Relaxed structures from a DFT study of a Si dangling bond (backed by three Si, a centre of the Pb family) near the interface of SiO2 on Si0.75Ge0.25(110) strained to Si

They can include metastable forms and reference structures, such as a clean host or a free molecule. Learned potentials proposed many of the starting structures, and made any amorphous part.

A reaction's end (FGe24H6O73Si128, net moment 1 μB), relaxed in r2SCAN:
232
Lattice="10.8886 0 0 0 11.5491 0 -0.1192 0.8476 31.2664" pbc="T T T"
Si 1.541 0.342 0.641
Si 1.446 4.098 0.598
Si 7.98 6.133 0.642
Si 1.478 7.899 0.588
Si 7.97 2.159 0.683
Si 2.84 6 0.715
Si 2.889 2.258 0.829
Si 6.743 4.155 0.842
Si 6.65 8.045 0.789
Si 2.706 9.882 0.763
Si 8.014 9.964 0.765
Si 6.605 0.268 0.884
Si 0.009 0.298 2.505
Si 9.504 2.199 2.501
Si 10.87 4.137 2.495
Si 9.483 6.054 2.486
Ge 0.024 7.966 2.534
Si 9.515 9.927 2.578
Si 4.011 6.061 2.739
Si 3.971 9.915 2.709
Si 5.325 0.261 2.806
Si 4.059 2.214 2.818
Ge 5.42 4.152 2.801
Ge 5.38 8.011 2.776
Si 1.236 0.273 4.545
Si 8.146 2.2 4.486
Si 1.275 4.175 4.508
Si 8.19 6.064 4.508
Si 6.777 0.292 4.628
Si 2.658 6.061 4.627
Si 1.29 7.961 4.596
Ge 8.184 9.91 4.587
Ge 2.601 2.213 4.656
Si 6.851 4.146 4.667
Si 6.809 7.961 4.66
Ge 2.643 9.91 4.665
Si 10.845 0.254 6.512
Ge 9.458 2.177 6.493
Ge 10.856 4.161 6.507
Si 4.074 6.055 6.52
Si 9.489 6.102 6.475
Si 10.858 7.991 6.544
Si 5.45 0.263 6.571
Ge 4.067 2.215 6.599
Si 5.46 4.153 6.56
Si 5.428 7.983 6.571
Si 4.076 9.906 6.588
Si 9.505 9.898 6.572
Ge 8.116 6.07 8.431
Ge 1.336 0.274 8.477
Si 6.784 0.273 8.498
Si 2.694 2.227 8.54
Si 8.118 2.197 8.479
Si 1.327 4.115 8.487
Si 6.767 4.11 8.497
Ge 2.709 6.059 8.484
Si 1.329 8.004 8.477
Si 6.743 8.014 8.525
Si 2.729 9.881 8.518
Si 8.141 9.906 8.495
Si 9.483 2.193 10.402
Si -0.018 4.092 10.415
Si 4.071 6.092 10.437
Ge 9.536 6.067 10.405
Si 0.01 8.024 10.433
Si 9.507 9.906 10.413
Si -0.041 11.826 10.445
Si 4.006 2.207 10.473
Ge 5.411 4.13 10.464
Si 5.424 7.994 10.481
Si 4.028 9.869 10.483
Ge 5.399 11.82 10.453
Si 8.128 2.196 12.33
Si 2.674 2.192 12.403
Si 1.314 4.106 12.356
Si 6.777 4.098 12.419
Ge 2.672 6.07 12.358
Ge 8.129 6.058 12.391
Si 1.302 8.024 12.41
Si 6.74 7.998 12.438
Si 2.701 9.905 12.43
Ge 8.158 9.904 12.387
Si 1.337 11.811 12.368
Si 6.771 11.838 12.408
Si 4.052 2.173 14.312
Ge 9.514 2.22 14.262
Si 5.421 4.075 14.338
Si 0.002 4.155 14.299
Ge 4.098 6.07 14.333
Si 9.524 6.067 14.315
Si 5.415 11.828 14.33
Si -0.032 7.984 14.359
Si 5.422 8.039 14.399
Si 4.026 9.924 14.4
Si 9.483 9.87 14.375
Ge 0.012 11.786 14.361
Si 1.454 4.099 16.152
Ge 8.069 6.058 16.202
Si 2.775 2.168 16.273
Ge 8.193 2.194 16.28
Si 6.733 4.094 16.277
Si 2.726 6.036 16.263
Si 8.08 9.912 16.262
Si 6.75 11.827 16.263
Ge 1.308 7.974 16.366
Si 6.688 8.025 16.394
Si 2.709 9.927 16.391
Si 1.348 11.85 16.354
Si 0.177 4.192 18.06
Si 9.512 5.942 18.052
Si 4.111 2.183 18.227
Si 9.659 2.322 18.188
Si 5.436 4.116 18.25
Si 4.027 5.998 18.202
Si 9.417 9.963 18.169
Si 5.452 11.8 18.226
Si 10.67 7.968 18.253
Si -0.035 11.81 18.287
Si 5.285 7.951 18.373
Si 3.997 9.979 18.4
H 3.185 2.169 19.4
O 8.621 2.757 19.396
O 8.598 5.512 19.363
O 1.035 4.338 19.476
O 3.075 6.018 19.546
O 6.448 11.739 19.541
O 6.382 4.117 19.61
O 8.517 10.076 19.551
O 0.847 11.584 19.663
O 6.09 7.673 19.806
O 3.121 10.277 19.779
Si 7.963 4.137 19.944
Si 1.901 5.34 20.415
Si 0.27 7.914 20.538
Si 7.436 10.852 20.46
Si 1.767 10.64 20.611
O 0.995 6.533 21.022
O 1.072 9.24 21.018
H 9.832 7.951 21.183
Si 6.097 8.2 21.331
O 6.65 9.721 21.308
O 8.282 4.141 21.502
O 8.132 11.874 21.501
O 2.522 4.492 21.626
O 4.612 8.254 21.994
O 1.963 11.433 21.998
O 6.965 7.217 22.306
O 4.976 3.968 22.536
O 3.118 2.082 22.563
Si 3.38 3.673 22.69
Si 7.736 0.828 22.986
O 6.65 2.015 22.955
Si 8.74 4.604 22.959
O 9.178 6.17 23.038
Si 2.119 0.97 23.184
O 9.987 3.719 23.455
Si 8.08 7.278 23.5
Si 6.105 3.4 23.566
Si 4.422 8.344 23.603
O 0.747 1.688 23.673
O 8.401 8.87 23.675
O 9.065 1.267 23.769
O 7.38 4.365 23.832
O 7.022 11.174 23.761
O 3.185 9.283 24.01
O 4.057 6.849 24.144
Si 10.236 2.289 24.183
O 2.945 4.053 24.213
O 5.799 8.938 24.245
Si 7.21 9.728 24.41
O 2.76 11.8 24.495
O 5.342 3.227 24.996
H 0.426 9.294 24.962
O 0.864 10.145 25.027
O 7.785 6.849 25.056
Si 2.474 10.3 25.054
Si 3.905 3.787 25.496
Si 3.583 6.663 25.69
O 10.128 2.542 25.79
O 1.983 6.913 25.873
O 7.569 9.969 25.967
O 10.267 7.162 26.076
O 9.051 4.887 26.331
O 4.017 5.211 26.253
Si 8.791 6.486 26.277
O 3.242 2.7 26.47
O 4.391 7.798 26.469
H 6.175 12.059 26.452
O 3.072 10.068 26.554
Si 0.765 7.085 26.92
Si 9.463 3.45 26.953
Si 6.679 10.814 27.041
Si 4.106 9.11 27.368
O 5.494 9.87 27.542
O 8.145 2.795 27.649
O 8.148 7.069 27.639
O 1.443 1.367 27.836
O 0.944 8.429 27.785
Si 2.651 2.418 27.924
O 0.765 5.896 27.994
O 10.496 3.618 28.194
O 7.524 11.146 28.37
O 2.18 3.78 28.649
O 9.905 12.161 28.575
O 9.645 9.543 28.695
O 3.811 1.713 28.839
Si 0.758 4.54 28.842
O 3.722 8.44 28.801
Si 7.555 3.377 29.044
O 7.684 4.969 29.019
Si 7.515 6.56 29.031
Si 0.323 9.254 29.015
Si 0.572 12.198 28.989
O 5.975 3.058 29.141
O 5.95 6.97 29.134
O 1.082 10.675 29.127
Si 8.937 10.956 29.073
H 3.764 11.754 29.06
F 3.759 10.85 29.35
Si 4.748 7.783 29.865
Si 4.837 2.296 29.972
O 8.365 7.101 30.314
O 0.728 1.4 30.414
O 8.35 2.831 30.358
O 0.517 4.843 30.41
O 0.491 8.538 30.457
O 8.816 11.002 30.679
O 5.485 1.084 30.811
O 3.843 6.783 30.765
O 5.447 8.91 30.803
O 3.956 3.237 30.933
H 5.671 5.014 30.98

A reaction's end (FGe24H6O73Si128, net moment 1 μB), relaxed in r2SCAN:
232
Lattice="10.8886 0 0 0 11.5491 0 -0.1192 0.8476 31.2664" pbc="T T T"
Si 1.497 4.035 0.534
Si 7.979 2.182 0.631
Si 3.073 2.264 0.625
Si 8.014 6.117 0.649
Si 2.861 5.985 0.67
Si 1.445 7.851 0.65
Si 1.357 0.282 0.763
Si 6.752 4.171 0.832
Si 6.701 8.032 0.846
Si 2.652 9.867 0.771
Si 8.039 9.944 0.803
Si 6.652 0.266 0.856
Si 9.477 2.207 2.49
Si 0.035 4.09 2.467
Si 9.524 6.012 2.477
Si 10.777 0.263 2.604
Ge 0.014 7.949 2.588
Si 4.049 2.137 2.728
Si 4.027 6.013 2.705
Si 3.985 9.878 2.714
Si 9.467 9.878 2.652
Si 5.357 0.218 2.777
Ge 5.415 4.091 2.777
Ge 5.385 7.965 2.796
Si 8.136 2.178 4.483
Si 1.288 4.138 4.494
Si 8.194 6.015 4.495
Si 1.222 0.25 4.563
Si 6.771 0.264 4.628
Ge 2.612 2.176 4.596
Si 2.667 6.026 4.601
Si 1.301 7.927 4.619
Ge 8.14 9.857 4.634
Si 6.834 4.11 4.658
Si 6.795 7.901 4.689
Ge 2.635 9.888 4.654
Si 10.838 0.225 6.526
Ge 9.454 2.15 6.488
Ge 10.861 4.126 6.496
Si 4.058 6.018 6.516
Si 9.488 6.064 6.466
Si 5.445 0.239 6.567
Ge 4.058 2.185 6.566
Si 5.45 4.124 6.555
Si 5.411 7.939 6.585
Si 10.854 7.957 6.553
Si 4.074 9.878 6.576
Si 9.5 9.865 6.588
Ge 8.113 6.04 8.425
Ge 1.331 0.247 8.484
Si 6.78 0.248 8.495
Si 2.69 2.2 8.519
Si 8.114 2.172 8.476
Si 1.319 4.083 8.485
Si 6.76 4.082 8.491
Ge 2.697 6.027 8.483
Si 1.323 7.976 8.484
Si 6.738 7.984 8.53
Si 2.724 9.854 8.51
Si 8.134 9.878 8.505
Si 9.475 2.17 10.404
Si -0.025 4.067 10.416
Ge 9.53 6.044 10.403
Si 4.064 6.067 10.434
Si 0.003 8.002 10.438
Si 9.5 9.883 10.423
Ge 5.395 11.798 10.449
Si 10.841 11.803 10.449
Si 4 2.185 10.458
Ge 5.405 4.107 10.459
Si 5.418 7.969 10.484
Si 4.025 9.846 10.476
Si 8.121 2.178 12.333
Si 2.669 2.173 12.393
Si 1.308 4.087 12.357
Si 6.77 4.08 12.415
Ge 8.124 6.038 12.39
Ge 2.666 6.05 12.358
Si 1.296 8.005 12.414
Si 6.733 7.977 12.441
Si 2.696 9.886 12.424
Ge 8.15 9.885 12.395
Si 1.333 11.792 12.368
Si 6.764 11.82 12.407
Si 4.045 2.161 14.305
Ge 9.508 2.206 14.267
Si -0.001 4.14 14.304
Si 5.414 4.062 14.334
Ge 4.089 6.056 14.337
Si 9.52 6.051 14.314
Si 5.408 11.815 14.329
Si -0.039 7.97 14.362
Si 5.417 8.022 14.401
Si 4.021 9.909 14.395
Si 9.475 9.855 14.383
Ge 0.005 11.771 14.358
Si 1.445 4.092 16.163
Ge 8.071 6.044 16.207
Si 2.765 2.159 16.264
Ge 8.192 2.186 16.29
Si 6.728 4.083 16.271
Si 2.717 6.028 16.271
Si 8.073 9.902 16.272
Si 1.341 11.84 16.346
Si 6.747 11.819 16.262
Ge 1.295 7.966 16.373
Si 6.687 8.01 16.394
Si 2.702 9.915 16.383
Si 0.18 4.191 18.083
Si 9.508 5.937 18.067
Si 4.098 2.172 18.217
Si 9.655 2.324 18.204
Si 5.424 4.102 18.236
Si 4.024 5.99 18.208
Si 9.403 9.967 18.184
Si 5.446 11.794 18.219
Si 10.658 7.971 18.266
Si -0.041 11.808 18.279
Si 5.288 7.94 18.37
Si 4.001 9.965 18.381
H 3.173 2.159 19.39
O 8.628 2.758 19.423
O 8.586 5.506 19.371
O 1.04 4.337 19.5
O 6.434 11.745 19.539
O 6.37 4.099 19.594
O 3.086 6.004 19.561
O 8.519 10.108 19.575
O 0.854 11.579 19.644
O 6.1 7.68 19.804
O 3.123 10.255 19.758
Si 7.944 4.133 19.952
Si 1.907 5.342 20.437
Si 0.274 7.924 20.548
Si 7.42 10.874 20.474
Si 1.779 10.642 20.591
O 1.002 6.545 21.029
O 1.076 9.253 21.023
H 9.839 7.963 21.197
Si 6.102 8.205 21.33
O 6.636 9.734 21.313
O 8.21 4.159 21.519
O 8.086 11.907 21.523
O 2.523 4.514 21.666
O 4.618 8.233 21.995
O 2.008 11.462 21.953
O 6.981 7.233 22.305
O 3.144 2.11 22.59
O 4.977 4.012 22.597
Si 3.382 3.703 22.74
Si 7.715 0.854 23.019
O 6.623 2.036 23.023
Si 8.72 4.62 22.96
O 9.181 6.18 23.028
Si 2.122 0.99 23.151
O 9.983 3.734 23.408
Si 8.1 7.301 23.494
O 0.736 1.706 23.587
Si 6.096 3.431 23.631
Si 4.437 8.355 23.602
O 8.413 8.896 23.664
O 9.056 1.295 23.779
O 7.026 11.191 23.802
O 7.389 4.381 23.878
O 3.194 9.296 23.978
Si 10.247 2.313 24.142
O 4.109 6.877 24.202
O 5.812 8.95 24.239
O 2.934 4.072 24.263
Si 7.221 9.734 24.422
O 2.7 11.797 24.475
H 0.357 9.257 24.882
O 0.792 10.111 24.854
Si 2.394 10.285 24.983
O 5.328 3.271 25.061
O 7.83 6.887 25.059
Si 3.881 3.815 25.562
O 10.205 2.585 25.747
Si 3.622 6.718 25.744
O 2.021 6.993 25.875
O 7.572 9.939 25.987
O 10.308 7.233 26.115
O 9.133 4.937 26.302
O 4.005 5.252 26.309
Si 8.838 6.529 26.28
H 6.641 0.724 26.485
O 3.202 2.724 26.526
O 4.412 7.865 26.549
O 2.889 10.031 26.511
Si 9.535 3.49 26.907
Si 0.815 7.121 26.94
Si 6.759 10.915 27.014
Si 4.084 9.266 27.294
O 5.312 10.281 27.257
O 8.221 2.827 27.585
O 8.17 7.082 27.64
O 1.39 1.384 27.94
O 1.024 8.419 27.866
Si 2.658 2.376 27.996
O 0.852 5.883 27.955
O 10.536 3.642 28.17
O 7.488 10.939 28.456
O 9.867 12.089 28.605
O 2.204 3.752 28.734
O 9.689 9.479 28.709
Si 0.799 4.546 28.83
O 3.846 8.805 28.831
O 3.794 1.649 28.877
O 7.546 4.978 28.942
O 6.041 2.893 28.969
Si 7.57 3.377 28.963
Si 7.477 6.576 29.003
O 5.939 7.096 29.077
Si 0.36 9.236 29.075
Si 8.936 10.856 29.113
Si 0.524 12.188 29.074
O 1.092 10.675 29.231
Si 4.77 7.933 29.84
Si 4.902 2.241 29.887
O 8.366 2.896 30.307
O 8.341 7.055 30.303
O 0.504 4.874 30.388
O 0.563 1.364 30.533
O 0.478 8.497 30.508
O 3.782 6.926 30.647
O 8.861 10.9 30.722
O 5.548 1.071 30.789
O 4.228 3.381 30.841
F 3.505 10.849 30.765
H 5.715 5.136 30.947
O 5.513 8.94 30.859
H 2.749 1.722 31.235

A reaction's end (FGe24H6O73Si128, net moment 1 μB), relaxed in r2SCAN:
232
Lattice="10.8886 0 0 0 11.5491 0 -0.1192 0.8476 31.2664" pbc="T T T"
Si 1.48 4.083 0.577
Si 7.963 6.112 0.644
Si 1.511 0.326 0.677
Si 7.96 2.157 0.672
Si 2.856 6.002 0.707
Si 1.473 7.884 0.655
Si 2.899 2.213 0.803
Si 6.714 4.14 0.834
Si 6.663 8.045 0.802
Si 8.035 9.951 0.792
Si 6.611 0.243 0.854
Si 2.647 9.872 0.915
Si 10.876 0.297 2.524
Si 9.486 2.199 2.504
Si -0.006 4.122 2.479
Si 9.471 6.026 2.49
Ge 0.001 7.943 2.565
Si 9.518 9.916 2.606
Si 4.023 6.048 2.735
Si 5.344 0.261 2.794
Si 4.054 2.199 2.806
Ge 5.419 4.135 2.809
Ge 5.392 7.995 2.788
Si 4.002 9.909 2.766
Si 8.147 2.197 4.498
Si 1.277 4.164 4.502
Si 8.19 6.044 4.518
Si 1.237 0.266 4.553
Si 6.779 0.289 4.63
Si 2.661 6.05 4.621
Si 1.295 7.95 4.609
Ge 8.18 9.902 4.603
Ge 2.605 2.203 4.653
Si 6.845 4.134 4.679
Si 6.816 7.946 4.673
Ge 2.645 9.904 4.693
Si 10.848 0.246 6.519
Ge 9.463 2.171 6.5
Ge 10.863 4.152 6.507
Si 4.072 6.046 6.521
Si 9.493 6.09 6.482
Si 5.451 0.257 6.574
Ge 4.066 2.206 6.601
Si 5.455 4.145 6.569
Si 5.428 7.973 6.579
Si 10.86 7.982 6.553
Si 4.078 9.899 6.611
Si 9.508 9.891 6.582
Ge 8.118 6.063 8.436
Ge 1.338 0.267 8.485
Si 6.786 0.268 8.5
Si 2.695 2.22 8.543
Si 8.12 2.191 8.484
Si 1.33 4.108 8.49
Si 6.768 4.103 8.502
Ge 2.71 6.053 8.487
Si 1.331 7.997 8.486
Si 6.745 8.007 8.53
Si 2.731 9.874 8.536
Si 8.141 9.9 8.501
Si 9.484 2.189 10.407
Si -0.017 4.087 10.417
Si 4.073 6.087 10.439
Ge 9.537 6.062 10.411
Si 0.01 8.02 10.44
Si 9.508 9.901 10.419
Si -0.041 11.821 10.45
Si 4.008 2.202 10.476
Ge 5.412 4.125 10.469
Si 5.425 7.989 10.486
Si 4.031 9.864 10.496
Ge 5.401 11.815 10.456
Si 8.129 2.193 12.335
Si 2.675 2.188 12.405
Si 1.315 4.103 12.357
Si 6.779 4.095 12.423
Ge 2.672 6.066 12.358
Ge 8.131 6.054 12.396
Si 1.303 8.021 12.416
Si 6.742 7.994 12.441
Si 2.701 9.902 12.439
Ge 8.159 9.901 12.392
Si 1.339 11.808 12.371
Si 6.772 11.835 12.411
Si 4.053 2.172 14.315
Ge 9.515 2.218 14.266
Si 5.421 4.073 14.34
Si 0.004 4.153 14.3
Ge 4.099 6.068 14.332
Si 9.526 6.065 14.319
Si 5.416 11.826 14.333
Si -0.031 7.982 14.364
Si 5.422 8.037 14.399
Si 4.027 9.922 14.405
Si 9.485 9.868 14.379
Ge 0.014 11.784 14.362
Si 1.457 4.099 16.151
Ge 8.069 6.058 16.206
Si 2.777 2.168 16.275
Ge 8.193 2.194 16.283
Si 6.732 4.094 16.28
Si 2.729 6.036 16.262
Si 8.081 9.912 16.264
Si 6.751 11.827 16.265
Ge 1.309 7.973 16.371
Si 6.69 8.025 16.391
Si 2.712 9.925 16.396
Si 1.351 11.849 16.353
Si 0.174 4.195 18.054
Si 9.51 5.945 18.056
Si 4.112 2.183 18.23
Si 9.659 2.324 18.189
Si 4.032 6.002 18.2
Si 9.417 9.964 18.17
Si 5.455 11.801 18.228
Si 5.437 4.116 18.253
Si 10.671 7.97 18.259
Si -0.035 11.811 18.281
Si 5.295 7.951 18.37
Si 4.003 9.978 18.401
H 3.185 2.167 19.403
O 8.629 2.758 19.404
O 8.604 5.512 19.371
O 1.031 4.347 19.469
O 3.071 6.033 19.537
O 6.449 11.742 19.545
O 6.386 4.117 19.61
O 8.524 10.084 19.557
O 0.848 11.581 19.654
O 6.116 7.674 19.796
O 3.126 10.278 19.779
Si 7.966 4.136 19.95
Si 1.901 5.346 20.405
Si 0.276 7.919 20.545
Si 7.44 10.857 20.464
Si 1.772 10.646 20.606
O 1.001 6.536 21.027
O 1.08 9.246 21.023
H 9.841 7.958 21.194
Si 6.112 8.198 21.322
O 6.657 9.722 21.311
O 8.277 4.142 21.51
O 8.129 11.878 21.509
O 2.532 4.482 21.599
O 4.619 8.243 21.968
O 1.968 11.457 21.982
O 6.972 7.221 22.31
O 4.985 3.976 22.525
O 3.132 2.093 22.595
Si 3.387 3.688 22.683
Si 7.737 0.835 22.994
O 6.649 2.019 22.965
Si 8.735 4.608 22.965
O 9.18 6.173 23.04
Si 2.115 0.98 23.181
O 9.985 3.729 23.464
Si 8.084 7.281 23.506
Si 6.101 3.406 23.569
Si 4.425 8.347 23.574
O 0.746 1.704 23.662
O 8.399 8.874 23.686
O 9.067 1.276 23.771
O 7.377 4.37 23.841
O 7.031 11.184 23.78
O 3.172 9.273 23.962
O 4.089 6.858 24.143
Si 10.237 2.299 24.186
O 2.948 4.115 24.189
O 5.789 8.956 24.224
Si 7.203 9.731 24.415
O 2.721 11.777 24.489
H 0.386 9.242 24.84
O 0.811 10.097 24.927
O 5.32 3.234 24.99
Si 2.418 10.265 24.997
O 7.801 6.851 25.065
Si 3.884 3.809 25.482
Si 3.624 6.682 25.69
O 10.136 2.54 25.794
O 2.027 6.957 25.867
O 7.538 9.949 25.982
O 10.293 7.155 26.074
O 9.068 4.888 26.34
O 4.031 5.225 26.256
Si 8.812 6.485 26.283
O 3.158 2.728 26.41
O 4.454 7.814 26.471
O 2.963 9.997 26.511
H 6.42 12.203 26.463
Si 0.796 7.065 26.908
Si 9.476 3.448 26.961
Si 6.708 10.885 27.031
Si 4.107 9.156 27.295
O 5.367 10.113 27.428
O 8.175 7.072 27.646
O 8.161 2.793 27.659
O 1.435 1.362 27.831
O 0.967 8.376 27.824
Si 2.679 2.388 27.899
O 0.82 5.842 27.936
O 10.506 3.604 28.205
O 7.519 11.042 28.417
O 9.909 12.105 28.575
O 3.874 1.69 28.71
O 2.199 3.733 28.667
O 9.679 9.513 28.718
Si 0.792 4.513 28.829
O 3.767 8.579 28.777
O 7.614 4.972 28.994
Si 7.503 6.566 29.022
Si 0.346 9.217 29.031
Si 0.574 12.193 28.976
Si 7.556 3.373 29.051
O 5.951 7.039 29.107
O 1.144 10.652 29.071
Si 8.943 10.908 29.102
O 6.004 2.991 29.177
H 2.697 10.726 29.428
Si 4.757 7.86 29.847
F 3.549 10.938 29.797
Si 4.834 2.165 29.91
O 8.356 7.077 30.316
O 0.722 1.328 30.428
O 8.391 2.873 30.361
O 0.547 4.861 30.389
O 0.523 8.565 30.492
O 3.816 6.864 30.714
O 8.85 10.969 30.706
O 5.521 0.983 30.773
O 5.468 8.952 30.81
O 3.958 3.089 30.909
H 5.618 5.004 30.988

A reaction's end (FGe24H6O73Si128, net moment 1 μB), relaxed in r2SCAN:
232
Lattice="10.8886 0 0 0 11.5491 0 -0.1192 0.8476 31.2664" pbc="T T T"
Si 1.491 4.108 0.564
Si 7.987 6.108 0.646
Si 1.448 7.889 0.647
Si 1.468 0.361 0.652
Si 7.962 2.171 0.665
Si 2.862 6.032 0.691
Si 2.894 2.229 0.799
Si 6.716 4.152 0.839
Si 6.705 8.044 0.832
Si 2.663 9.9 0.755
Si 8.057 9.955 0.805
Si 6.638 0.251 0.873
Si -0.006 0.316 2.54
Si 9.503 2.223 2.489
Si 0.021 4.137 2.481
Si 9.499 6.039 2.485
Ge 0.017 7.965 2.585
Si 9.53 9.934 2.621
Si 4.022 6.058 2.725
Si 3.97 9.917 2.721
Si 5.332 0.261 2.787
Si 4.045 2.203 2.807
Ge 5.412 4.14 2.805
Ge 5.383 8.01 2.783
Si 8.151 2.206 4.481
Si 1.285 4.174 4.51
Si 8.193 6.058 4.505
Si 1.236 0.285 4.565
Si 6.776 0.299 4.62
Si 2.668 6.058 4.62
Si 1.296 7.953 4.625
Ge 8.177 9.914 4.605
Ge 2.612 2.214 4.663
Si 6.849 4.144 4.667
Si 6.812 7.959 4.667
Ge 2.633 9.913 4.666
Si 10.843 0.257 6.524
Ge 9.458 2.18 6.493
Ge 10.86 4.161 6.507
Si 4.077 6.054 6.519
Si 9.488 6.099 6.477
Si 5.454 0.267 6.568
Ge 4.073 2.217 6.606
Si 5.465 4.155 6.565
Si 5.43 7.982 6.575
Si 10.855 7.989 6.561
Si 4.079 9.909 6.581
Si 9.504 9.9 6.585
Ge 8.118 6.07 8.435
Ge 1.338 0.276 8.484
Si 6.785 0.274 8.498
Si 2.695 2.229 8.544
Si 8.119 2.199 8.48
Si 1.328 4.116 8.49
Si 6.768 4.111 8.502
Ge 2.711 6.059 8.484
Si 1.331 8.004 8.487
Si 6.744 8.014 8.53
Si 2.731 9.883 8.515
Si 8.141 9.906 8.505
Si 9.483 2.194 10.404
Si -0.018 4.093 10.419
Si 4.07 6.092 10.44
Ge 9.538 6.068 10.409
Si 0.011 8.025 10.442
Si 9.508 9.906 10.421
Si -0.04 11.827 10.449
Si 4.006 2.209 10.477
Ge 5.411 4.131 10.468
Si 5.424 7.994 10.484
Si 4.03 9.87 10.481
Ge 5.4 11.822 10.454
Si 8.128 2.197 12.333
Si 2.674 2.193 12.406
Si 1.314 4.106 12.36
Si 6.778 4.099 12.422
Ge 2.671 6.069 12.362
Ge 8.131 6.058 12.396
Si 1.303 8.025 12.417
Si 6.74 7.997 12.44
Si 2.702 9.905 12.429
Ge 8.157 9.904 12.394
Si 1.339 11.811 12.369
Si 6.771 11.839 12.41
Si 4.052 2.175 14.315
Ge 9.515 2.221 14.265
Si 5.421 4.076 14.341
Si 0.004 4.155 14.306
Ge 4.096 6.07 14.339
Si 9.525 6.067 14.32
Si 5.415 11.829 14.332
Si -0.032 7.984 14.366
Si 5.421 8.037 14.397
Si 4.027 9.924 14.399
Si 9.482 9.87 14.382
Ge 0.012 11.785 14.358
Si 1.453 4.101 16.162
Ge 8.073 6.056 16.21
Si 2.774 2.169 16.274
Ge 8.195 2.196 16.284
Si 6.733 4.094 16.279
Si 2.725 6.037 16.272
Si 8.076 9.912 16.268
Si 1.35 11.85 16.345
Si 6.75 11.829 16.265
Ge 1.304 7.974 16.374
Si 6.689 8.022 16.389
Si 2.709 9.924 16.389
Si 0.182 4.195 18.076
Si 9.512 5.941 18.067
Si 4.108 2.18 18.228
Si 9.661 2.326 18.193
Si 4.03 5.995 18.211
Si 9.409 9.968 18.176
Si 5.451 11.798 18.226
Si 5.435 4.111 18.25
Si 10.663 7.973 18.262
Si -0.038 11.811 18.27
Si 5.295 7.945 18.367
Si 4.004 9.972 18.393
H 3.183 2.168 19.402
O 8.624 2.754 19.405
O 8.599 5.506 19.376
O 1.04 4.341 19.493
O 6.44 11.738 19.544
O 6.381 4.111 19.609
O 3.087 6.008 19.561
O 8.526 10.101 19.567
O 0.853 11.579 19.635
O 6.131 7.67 19.784
O 3.126 10.268 19.77
Si 7.96 4.131 19.954
Si 1.907 5.343 20.434
Si 0.273 7.924 20.546
Si 7.429 10.861 20.472
Si 1.771 10.647 20.593
O 1.002 6.545 21.026
O 1.074 9.253 21.018
H 9.837 7.96 21.194
Si 6.128 8.18 21.315
O 6.648 9.714 21.306
O 8.261 4.133 21.515
O 8.099 11.891 21.521
O 2.518 4.508 21.659
O 4.642 8.184 21.973
O 1.968 11.471 21.957
O 7.011 7.208 22.286
O 3.115 2.103 22.6
O 4.969 3.985 22.576
Si 3.372 3.694 22.734
Si 7.713 0.832 23.014
O 6.627 2.019 23.009
Si 8.732 4.599 22.967
O 9.2 6.158 23.036
Si 2.1 0.98 23.169
O 9.975 3.711 23.459
Si 8.112 7.277 23.491
Si 6.093 3.415 23.61
Si 4.448 8.32 23.578
O 0.726 1.691 23.653
O 8.423 8.872 23.657
O 9.047 1.264 23.791
O 7.013 11.164 23.779
O 7.378 4.375 23.852
O 3.203 9.274 23.909
Si 10.224 2.285 24.19
O 4.103 6.853 24.194
O 5.82 8.915 24.221
O 2.938 4.076 24.256
Si 7.224 9.71 24.405
O 2.698 11.761 24.467
H 0.359 9.202 24.791
O 0.788 10.06 24.781
Si 2.389 10.235 24.928
O 5.332 3.257 25.043
O 7.826 6.861 25.053
Si 3.889 3.806 25.549
Si 3.623 6.698 25.74
O 10.135 2.54 25.797
O 2.02 6.966 25.877
O 7.59 9.93 25.965
O 10.301 7.172 26.101
O 9.079 4.895 26.335
O 4.014 5.234 26.306
Si 8.822 6.493 26.282
O 2.867 9.941 26.449
O 3.218 2.706 26.503
O 4.418 7.837 26.543
H 6.607 12.246 26.453
Si 0.804 7.072 26.934
Si 9.47 3.452 26.959
Si 6.754 10.892 26.986
O 5.325 10.219 27.214
Si 4.067 9.24 27.286
O 8.142 2.805 27.638
O 8.166 7.067 27.641
O 1.397 1.337 27.845
O 0.84 5.821 27.933
O 0.983 8.364 27.876
Si 2.651 2.343 27.958
O 10.485 3.607 28.215
O 7.478 10.943 28.43
H 3.413 11.024 28.47
O 9.867 12.076 28.562
O 2.175 3.696 28.716
O 9.659 9.468 28.721
O 3.788 1.611 28.842
Si 0.779 4.504 28.84
O 3.838 8.734 28.817
Si 7.51 3.374 29.021
O 7.565 4.972 28.984
Si 7.486 6.569 29.012
Si 0.533 12.164 28.998
O 5.951 2.981 29.107
O 5.943 7.06 29.089
Si 0.331 9.21 29.069
Si 8.922 10.863 29.095
O 1.077 10.646 29.187
Si 4.785 7.915 29.843
Si 4.835 2.168 29.933
O 8.332 2.87 30.338
O 8.343 7.064 30.311
O 0.645 1.379 30.424
O 0.529 4.876 30.396
O 0.462 8.508 30.521
O 3.814 6.93 30.694
O 8.843 10.95 30.702
O 5.583 1.009 30.77
O 5.548 8.953 30.82
F 3.558 10.803 30.775
O 4 3.108 30.951
H 5.633 5.034 30.982
